Simulation summary

GGA-PBEsol run on cobalt monoselenide [I4/m, #87] finished: E_form = -0.22 eV/atom; vs lab value: CoSe (P63/mmc): formation enthalpy -14.6 kcal/mol, or -0.317 eV/atom (298 K)
r2SCAN+rVV10 run on HgKP [P6₃/mmc, #194] finished: E_form = -0.39 eV/atom
r²SCAN run on SrSO4 [P21/c] finished: E_form = -2.42 eV/atom; vs lab value: SrSO4 (Pnma): formation enthalpy -1444.7 kJ/mol (298 K)
r2SCAN+rVV10 run on Cs₇Fe₃O₈ [P1, #1] finished: E_form = -1.61 eV/atom
r²SCAN run on Gd₂P₄Y₃ [C2/m, #12] finished: E_form = -1.63 eV/atom
GGA-PBE run on AlCuTi [Cmcm, #63] finished: E_form = -0.33 eV/atom
optB86b-vdW run on I₂Rb₃ [R-3m, #166] finished: E_form = -1.20 eV/atom
r²SCAN run on AgAlY [Imm2, #44] finished: E_form = -0.47 eV/atom
GGA-PBE run on C₂LiMgNi₆ [Fm-3m, #225] finished: E_form = -0.10 eV/atom
r²SCAN run on Cu₂F₇NaSr [C2/c, #15] finished: E_form = -2.68 eV/atom
r²SCAN run on AlBeP₂ [I-42d, #122] finished: E_form = -0.31 eV/atom
r²SCAN run on AsLaPt₅ [R-3m, #166] finished: E_form = -0.71 eV/atom
r2SCAN+rVV10 run on BaMnSiTe₄ [I-4, #82] finished: E_form = -0.81 eV/atom
HSE06+D3 run on BiLiS₂ [R-3m, #166] finished: E_form = -0.86 eV/atom
r²SCAN run on B20 rhodium monosilicide [P2₁3, #198] finished: E_form = -0.81 eV/atom; vs lab value: formation enthalpy -122.17 kJ/mol
r2SCAN+D4 run on PSCl3 [R3m] finished: E_form = -0.74 eV/atom